Calculated properties

HSE06 predicts that SrCo₄O₈ [C2/m, #12] has a calculated least direct gap of 2.50 eV. r²SCAN predicts that HfTa₂Ga₄ [I4/mmm, #139] has a formation energy of -0.36 eV/atom. r²SCAN predicts that YAg₃Pd₄O₁₂ [Im3̄, #204] has a plasma frequency of 3.10 eV, a rms Fermi velocity of 3.01 ×10⁵ m/s and a resistivity times mean free path of 15.9 ×10⁻¹⁶ Ω m². r2SCAN+rVV10 predicts that SrY₅Te₆ [C2/m, #12] has an elastic constant (C44) of 52.1 GPa, an elastic constant (C55) of 52.1 GPa, an elastic constant (C66) of 32.7 GPa, an elastic constant (C15) of -27.4 GPa, an elastic constant (C25) of 28.4 GPa and an elastic constant (C35) of -0.8 GPa. r2SCAN+rVV10 shifted to the HSE06 gap predicts that Ra4SeS3 [Cmmm] has an onset of direct absorption at 1 per μm of 3.22 eV, a calculated onset above band gap of 0.03 eV, an onset of direct absorption at 10 per μm of 3.68 eV, a direct absorption at 589 nm of 0.00 per μm and an efficiency of an ideal solar cell 0.5 μm thick by direct absorption of 2.7 %. r2SCAN+rVV10 gives K2AcPuSe4 [P2/m] a mean Bader basin volume (K) of 21.9 Å³, a mean Bader basin volume (Ac) of 25.7 Å³, a mean Bader basin volume (Pu) of 22.4 Å³ and a mean Bader basin volume (Se) of 41.1 Å³. r²SCAN gives Ca₂NiIr₃Sn₄ [P4̄m2, #115] a formation energy of -0.45 eV/atom. r²SCAN gives Zn₅Ga₇ [C2/m, #12] an electrons per atom (filled shells, Zn 3d) of 10, a band centre from the Fermi level (filled shells, Zn 3d) of -7.89 eV, an electrons per atom (filled shells, Ga 4s) of 1.3, a band centre from the Fermi level (filled shells, Ga 4s) of -6.10 eV, an electrons per atom (filled shells, Ga 4p) of 2.3 and a band centre from the Fermi level (filled shells, Ga 4p) of -3.92 eV. r2SCAN+rVV10 predicts that Rb3Tm3ThTe8 [R-3m] has an electron effective mass of 0.71 m_e. r2SCAN+rVV10 gives Cs₂CdZn₂S₄ [C2/m, #12] an energy above hull of 28 meV/atom, a cohesive energy of 3.18 eV/atom and a density of 4.62 g/cm³. HSE06 predicts that LuCu₆O₈ [Fm3̄m, #225] has a sizes of the largest moments within atomic spheres (Cu) of 0.70 μB and a sizes of the largest moments within atomic spheres (O) of 0.19 μB. r²SCAN predicts that the 119Sn Mössbauer spectrum of Sc2Zr3Sn4 [P21/c] has a mean isomer shift against CaSnO3 or SnO2 of 1.79 mm/s.